Simulation summary

DFT (PBEsol) run on CuScY, slab model of the (110) surface, about 12 Å thick (on the ordered crystal's own axes) finished: work function = 3.11 eV
r2SCAN+D3(BJ)-ATM run on MgY3Sc3Se8 in R-3m, neutral Y vacancy, 30-atom cell, from the pure elements finished: formation energy = 1.86 eV
r2SCAN+SOC run on Nb2TaW5 in I4/mmm, #139, neutral niobium vacancy defect, 32-atom cell finished: density of states within about 0.4 eV of the Fermi level = 0.602 states/eV per atom
SOGGA run on AlAs2In3Sb2 in P3m1, #156, germanium dopant on an antimony site (site 2 of 2), 1 in 8 finished: substitution energy = 0.29 eV
LAK run on wolframite-type gallium niobate finished: electron effective mass = 1.12 m_e
HSE06 hybrid DFT run on Rb2CuVS4 in Fddd, (010) surface, 13.2 Å film finished: ionization potential = 4.89 eV
HSE06 hybrid DFT run on Ta3Nb4Rh in P4/mmm finished: calculated band gap = 0.00 eV
r2SCAN meta-GGA run on (0 1 0)-oriented BeS2Zn surface in Cm, #8, 5.4 Å film finished: surface energy = 0.62 J/m2
rVV10 run on Br6Ca2Hg in C2/m, #12, two-dimensional structure, 4 layers finished: ionization potential = 7.18 eV
HSE06 hybrid DFT run on Cd3PbS4 in Pm, #6, neutral cadmium vacancy defect (site 1 of 3), 32-atom cell finished: mean outward shift of the defect site's first shell of neighbours = -0.256 Å, largest shift of a host atom = 0.917 Å
MACE-MPA-0 (machine-learned potential) run on AlAs2B3NP in Amm2, #38 finished: formation energy = -0.25 eV/atom
DFT (PBEsol) run on (0 0 1)-oriented Mo2Si6W surface in Fmmm, #69, 6.8 Å film finished: work function = 4.31 eV